First-principles data

La3Pd4Zn7 (space group C2/m, monoclinic), (001) surface plane
functional: r2SCAN
adsorption energy of intact CH4 (r²SCAN): -0.18 eV